Simulation summary

Q: What does DFT (r2SCAN) give for Va_O-La_Al in alpha-Al2O3 (R-3c, No. 167) (net spin moment: 0 μB for charge +2, 1 μB for charge +1, metastable defect configuration for charge +2) (remark: such barriers missed their lab check, and real ones can be far lower)?
A: The classical electron trapping barrier from configuration-coordinate potential energy curves, defect charge +2 before capture is 1.36 eV, the Marcus-theory energy barrier to electron capture, initial charge +2 is 1.23 eV, the height of the crossing point above the initial-state minimum in the configuration coordinate diagram, hole capture at q = +1 is 0.54 eV and the ΔEb for h⁺ capture (Marcus), initial charge state +1 is 0.48 eV.

Task: estimate the RPBE on rescaled rev-vdW-DF2 geometries result for H diffusing outward at the hexagonal MoSi2(10-11) surface with Si termination (θ_H = 9.8 nm⁻² (7 atoms/cell), least-bound atom, IS: lowest minimum at depth 2.15–4.3 Å, FS: lowest subsurface minimum at depth ≤ 2.15 Å, rest of the adlayer still adsorbed) (remark: not checked against measurements).
Answer: overall activation barrier Ea (not ZPE-corrected) 0.39 eV

Q: What does LAK on r²SCAN geometries give for an O atom (bonded to 1 Ga and 2 Zn; 2.68 Å from the defect) at interstitial H (charge -1; as H on metal; nearest metals Ga at 1.6 Å, Zn at 1.7 Å, Zn at 2.7 Å, Ga at 2.7 Å and Ga at 3.2 Å) in amorphous Ga-Zn oxide (Ga:Zn = 1:1) (remark: such values missed their lab check; a learned potential made the glass; usually not the lowest form at this charge; includes a lasting rearrangement of the glass)?
A: The ¹⁷O C_Q is 3.95 MHz.

Q: What does HSE06 (partly with r²SCAN force constants) + T-matrix and Boltzmann transport give for Sr on C's site in C (Fd-3m) (charge +1, 3 unpaired electrons, no free-carrier scattering) (remark: the same calculation in r2SCAN missed its lab check on dopants that give free carriers; leaves out scattering by the defect's spin or reorientation; from a small supercell, whose images affect the defect strongly)?
A: The defect concentration nd that lowers κL by 10% at 300 K is 1e+18 per cm³ and the defect concentration nd that lowers κL by 50% at 300 K is 1.4e+19 per cm³.

Task: estimate the r²SCAN+rVV10 result for Ag(111)-supported Bi3 cluster (most stable of the structures adsorbed flat).
Answer: shortest Bi-Bi bond length in the cluster 3.08 Å, distance to the nearest surface Ag atom 2.93 Å, net atomic charge summed over the cluster, Bader method 0.31 e, total Hirshfeld spin moment of the cluster 0.0 Bohr magnetons and adhesion energy relative to the free cluster frozen in its supported geometry (positive = bound) 4.51 eV

Q: What does rev-vdW-DF2//r²SCAN+rVV10 give for the etch step (*As)2(*AsF)GaF → the surface without it + GaF(g) (GaF leaving; once the site has reacted with 1 F2) on clean GaAs(110) (1.35 nm² surface cell) (remark: not checked against measurements; it's only for a move to another site)?
A: The ΔE to the adsorbed products, before desorption is 1.09 eV.

Task: estimate the rev-vdW-DF2 result for an ordered monolayer of the thiol C18H38S (R-SH → RS* + ½ H2, R = octadecyl) on uncoated beta-Mo2N(001) (5.54 molecules/nm², 1 per cell) (remark: not checked against measurements; r2SCAN+rVV10's magnetism here may be an artefact).
Answer: φ (uncoated substrate) 4.14 eV

Q: What does HSE06-D3(BJ)//r²SCAN+rVV10 give for the etch step (*O)3SiF + HF(g) + NH3(g) → (*O)2SiF2 + *OH + NH3(g) (HF breaking the Si-O back bond, with NH3 as the proton's relay) on α-quartz SiO2(10-10) with 7.6 vicinal silanols per nm² (1.31 nm² cell) (remark: not checked against measurements; a proton is already shared or passed in the adsorbed state; the reference surface relaxed to a lower form)?
A: The co-adsorption energy of the two reactant molecules (negative if bound) is -1.98 eV.

Task: estimate the r²SCAN+rVV10//rev-vdW-DF2 result for the elementary step Si2H6* → SiH3SiH2* + H* on the Si termination of TaSi2(10-12) at 15.7 nm⁻² F precoverage (surface cell area 1.53 nm²) (remark: the same calculation in rev-vdW-DF2 missed its lab check on clean surfaces' barriers; the layer has a lower arrangement that the search missed; the surface itself rearranges; counts from the reactant's rearranged layer; the search may have missed a lower arrangement of the layer; may include a further rebuilding of the surface; it binds differently on the clean surface; the clean surface's value is doubtful).
Answer: ΔETS relative to the clean surface (gas-phase reference for both) 1.68 eV

Q: What does LAK on r²SCAN geometries give for an O atom (bonded to 3 In; to 4 In without the defect; 1.91 Å from the defect) at interstitial H (charge -1; as a hydroxyl; nearest metals In at 2.4 Å, Ga at 2.5 Å, In at 2.8 Å, In at 2.8 Å and In at 3.2 Å) in amorphous In-Ga-Zn oxide (In:Ga:Zn = 2:1:1) (remark: such values missed their lab check; a learned potential made the glass; it may ionize in a larger cell; metals trap two of the electrons, and in HSE06 such forms are almost never as stable as charge +1; includes a lasting rearrangement of the glass)?
A: The ¹⁷O C_Q is 2.02 MHz.

Q: What does ωB97M-V/SMD//B3LYP-D4 give for the first intermediate (IM1) of the aqueous Zr(OH)2F-OZr(OH)3 + H3PO4 reaction (Zr–O cleavage, ZrO2 cluster model) (3 further explicit waters, etchant at 1 mol/L, a path on which the metal first binds the new group; at this point: with the bond whole and a new group other than water on the metal)?
A: The WBI of the Zr–O bond to the leaving group is 0.92, the charge of the central Zr in Knizia's intrinsic atomic orbital scheme is 1.75 e and the leaving O atom charge (IAO) is -0.80 e.

Task: estimate the hybrid DFT (HSE06) result for an N atom (bonded to 4 Ga at 1.91 to 2.00 Å; 2.3 Å from the defect's centre; 6.0 Å into the GaN from the interface at the N face (000-1) of GaN) at interstitial H (charge -1; 4.7 Å into the GaN from the interface at the N face (000-1) of GaN) in a stack of Si3N4 on the polar faces of GaN (remark: one small model of the interface).
Answer: IAO atomic charge of nitrogen in the electronic ground state -0.85 e

Q: What does ωB97M-V//ωB97X-D3(BJ) give for the gas-phase dissociation Sn(OH)(iPr-amd)⁻ → Sn(OH)⁻ + iPr-amd (iPr-amd: N,N'-diisopropylacetamidinato) (remark: not checked against measurements; the ion is at best metastable; a dipole-bound anion wouldn't show in this basis)?
A: The dissociation energy at 0 K is 2.73 eV.

Q: What does LC-ωPBE-D3(BJ)/SMD//B3LYP-D4 give for the Si–H bond-breaking reaction of SiH(OH)2-H with water in the aqueous phase (associative pathway in pure water, 3 extra explicit H2O) (remark: this method missed its lab check)?
A: The complexation free energy at 25 °C (reactant complex minus separated reactants) is 13.7 kJ mol⁻¹, the G_rel of the intermediate (adduct, 25 °C, separated reactants as reference) is 80.2 kJ mol⁻¹, the Gibbs free energy of TS2 (Si–H bond cleavage with H transfer) relative to the separated reactants at 25 °C is 103.3 kJ mol⁻¹ and the relative Gibbs energy of the post-reaction complex (25 °C, separated reactants as zero) is -74.7 kJ mol⁻¹.

Task: estimate the result of a collision-limit estimate on r²SCAN-D4//PBE0-D3(BJ) for the gas-phase reaction Zr(iBu)(OMe)3 → Zr(OMe)3 + iBu (remark: not checked against measurements).
Answer: log10 of an upper bound on the high-pressure rate constant in s⁻¹ at 400 °C 0.0

Task: estimate the r²SCAN + one-dimensional multiphonon theory with HSE06 coupling result for Tc_Ti in tetragonal TiSrO3 (total spin moment of 3 μB in the 0 charge state and 2 μB in the -1 charge state) (remark: one charge would lose its carrier to a band; depends on the cell's size; may include a distortion of the host itself; such values missed their lab check badly, and real capture can be far faster).
Answer: electron trapping cross-section at 300 K, direct multiphonon mechanism, trap charge 0 before capture 1.2e-16 cm²

Q: What does r²SCAN+rVV10//rev-vdW-DF2 give for HI adsorbed on the Si/Ti-terminated Ti5Si3(0001) surface (remark: the same calculation in rev-vdW-DF2 missed its lab check on binding energies; run without spin, with rev-vdW-DF2's change with spin added; the program warned about an electronic state; some starts fell apart, so it may be short-lived)?
A: The free energy of adsorption with harmonic vibrational contributions at 200 °C and 10 Pa is 0.21 eV, the free energy of adsorption with harmonic vibrational contributions at 300 °C and 10 Pa is 0.43 eV and the free energy of adsorption with harmonic vibrational contributions at 400 °C and 10 Pa is 0.65 eV.

Task: estimate the HISS result for a vacancy of N next to interstitial H in β-Si3N4 (P63/m) (on the N site with 3 Si neighbours at a mean 1.74 Å, net spin 0 μB at charge 0 and 1 μB at charge -1, in a metastable form at charge 0) (remark: one charge is never the lowest (negative U)).
Answer: mass-weighted atomic displacement between the relaxed 0 and -1 charge states 2.57 amu^½ Å and maximum atomic displacement between charge states 0 and -1 0.65 Å

Task: estimate the result of a collision-limit estimate on ωB97M-V//PBE0-D3(BJ) for the gas-phase reaction InH2(SiH3) → InH2 + SiH3 (remark: not checked against measurements).
Answer: log10 of an upper bound on the high-pressure rate constant in s⁻¹ at 200 °C -12.4, log10 of an upper bound on the high-pressure rate constant in s⁻¹ at 300 °C -7.3 and log10 of an upper bound on the high-pressure rate constant in s⁻¹ at 400 °C -3.8

Q: What does DFT-PBEsol give for Ru at the Σ3 (112)[1-10] symmetric tilt grain boundary (coherent twin) in bcc W (1.36 solute atoms/nm²) (remark: the same calculation in r2SCAN missed its lab check)?
A: The ΔE_seg of the lowest-energy segregation site vs. the most stable bulk W site (negative = favourable) is -0.59 eV.

Task: estimate the spin-polarized r²SCAN+rVV10 on geometries relaxed without spin result for a shorted capacitor of tetragonal (P4mm) PbZr0.5Ti0.5O3 (001) between V(001) electrodes (16 cation planes thick, ending in (Zr,Ti)O2 below and PbO above, ordered alloy, bcc V strained to fit the film, single domain, polarized away from the top interface) (remark: the same calculation in HSE06 missed its lab check; the electrode is strained by up to 5.3%; an interface reacted; carriers spilled into the film in r2SCAN+rVV10, so barriers and fields reflect a pinned band edge, not the interface).
Answer: electron Schottky barrier height with polarization pointing away from the interface 1.21 eV, electron SBH at the interface on the head side of the polarization vector -0.31 eV, hole SBH at the interface on the tail side of the polarization vector 1.62 eV and hole barrier height for polarization directed toward the interface 3.14 eV

Q: What does ωB97M-V//ωB97X-D3(BJ) give for gaseous MoOCl2(thf) (name: dichlorooxo(tetrahydrofuran)molybdenum) (remark: not checked against measurements; a ground state's spin is unsure)?
A: The adiabatic ionization energy is 7.29 eV.

Task: estimate the PBE0-D3(BJ)//ωB97X-D3(BJ) result for TaH2Cl3 + AlH3 → TaH3Cl2 + AlH2Cl (gas-phase ligand exchange) (remark: not checked against measurements).
Answer: enthalpy change of the reaction at 298 K -11.4 kJ mol⁻¹

Task: estimate the DD-r²SCAN result for Cl on O's site next to a vacancy of O in ZrSiO4 (I41/amd) (in the lowest form on its migration path) (remark: not checked against measurements).
Answer: P_min (q = +1, EF at VBM), lowest principal value of the elastic dipole tensor Pij (P > 0 for expansion) -2.4 eV, elastic dipole P_mid (intermediate eigenvalue, positive for outward expansion of the crystal), charge +1, EF = VBM 5.3 eV and largest elastic dipole eigenvalue at charge +1, Fermi energy at the valence-band maximum (positive if the lattice expands) 23.4 eV